DFT results

gaseous WSF2, name: difluorosulfidotungsten; B2GP-PLYP-D3(BJ)//ωB97X-D3(BJ) (remark: not checked against measurements; spin-contaminated); vertical ionization energy: 8.94 eV; adiabatic ionization energy: 8.81 eV
gaseous TiCl(NH2)3, name: triamidochlorotitanium; PBE0-D3(BJ)//ωB97X-D3(BJ) (remark: not checked against measurements); vertical ionization energy: 9.34 eV; adiabatic ionization energy: 8.50 eV; vertical electron affinity: -0.10 eV; adiabatic electron affinity: 0.77 eV; anion vertical detachment energy: 1.38 eV
gaseous Zr(SH)2, name: bis(sulfanyl)zirconium; CCSD(T)//ωB97X-D3(BJ) (remark: not checked against measurements; a ground state's spin is unsure); vertical ionization energy: 7.11 eV; adiabatic ionization energy: 6.80 eV; vertical electron affinity: 1.40 eV; adiabatic electron affinity: 1.57 eV
gaseous RuO3F2, name: difluorotrioxoruthenium; ωB97M-V//ωB97X-D3(BJ) (remark: not checked against measurements; spin-contaminated); vertical ionization energy: 13.07 eV; anion vertical detachment energy: 5.35 eV
gaseous Si(NiPr2), name: (diisopropylamido)silicon; B2GP-PLYP-D3(BJ)//ωB97X-D3(BJ) (remark: not checked against measurements); vertical ionization energy: 6.13 eV; adiabatic ionization energy: 5.82 eV
gaseous BI, name: boron monoiodide; r2SCAN-D4//ωB97X-D3(BJ) (remark: this method's mean absolute error is over its lab check's limit); vertical ionization energy: 9.10 eV
gaseous RhCp(CO)(NCMe), name: (acetonitrile)(carbonyl)(cyclopentadienyl)rhodium; ωB97M-V//ωB97X-D3(BJ) (remark: not checked against measurements); vertical ionization energy: 6.27 eV; adiabatic ionization energy: 6.00 eV; adiabatic electron affinity (the anion is rearranged): 0.54 eV; anion vertical detachment energy (the anion is rearranged): 2.03 eV
gaseous CF3COF, name: trifluoroacetyl fluoride; PBE0-D3(BJ)//ωB97X-D3(BJ); vertical ionization energy: 12.72 eV; adiabatic ionization energy: 12.03 eV
gaseous HfH3(SH), name: trihydrido(sulfanyl)hafnium; r2SCAN-D4//ωB97X-D3(BJ) (remark: not checked against measurements); vertical ionization energy: 10.03 eV; adiabatic ionization energy (the cation is rearranged): 8.67 eV; vertical electron affinity: 0.50 eV; adiabatic electron affinity: 0.84 eV; anion vertical detachment energy: 1.21 eV
gaseous ZrCl2(NMe2)2, name: dichlorobis(dimethylamido)zirconium; ωB97M-V//ωB97X-D3(BJ) (remark: not checked against measurements); vertical ionization energy: 8.56 eV; adiabatic ionization energy: 7.86 eV; adiabatic electron affinity: 0.55 eV; anion vertical detachment energy: 1.15 eV
gaseous SiI(NMe2)2, name: bis(dimethylamido)iodosilicon; r2SCAN-D4//ωB97X-D3(BJ) (remark: not checked against measurements); vertical ionization energy: 6.92 eV; adiabatic ionization energy: 5.87 eV; vertical electron affinity: 0.78 eV; adiabatic electron affinity: 1.78 eV; anion vertical detachment energy: 2.54 eV
gaseous RhHCl, name: chlorohydridorhodium; ωB97M-V//ωB97X-D3(BJ) (remark: not checked against measurements); vertical ionization energy: 9.41 eV; adiabatic ionization energy (the cation is rearranged): 7.86 eV; vertical electron affinity: 1.54 eV; adiabatic electron affinity: 2.21 eV
gaseous Ni(CO)2(py), name: dicarbonyl(pyridine)nickel; r2SCAN-D4//ωB97X-D3(BJ) (remark: not checked against measurements; the double hybrid and the other functionals disagree); vertical ionization energy: 7.36 eV; adiabatic ionization energy: 6.97 eV
gaseous AlCl(NCO), name: chloro(isocyanato)aluminium; B2GP-PLYP-D3(BJ)//ωB97X-D3(BJ) (remark: not checked against measurements); vertical ionization energy: 8.72 eV; adiabatic ionization energy: 7.69 eV; vertical electron affinity: 1.74 eV; adiabatic electron affinity: 2.28 eV; anion vertical detachment energy: 2.82 eV
gaseous SnOBr, name: bromooxotin; B2GP-PLYP-D3(BJ)//ωB97X-D3(BJ) (remark: not checked against measurements); vertical ionization energy: 10.01 eV; adiabatic ionization energy (the cation is rearranged): 8.21 eV; vertical electron affinity: 3.07 eV; adiabatic electron affinity: 3.47 eV; anion vertical detachment energy: 3.86 eV
gaseous GeClI, name: chloroiodogermylene; CCSD(T)//ωB97X-D3(BJ); vertical ionization energy: 9.54 eV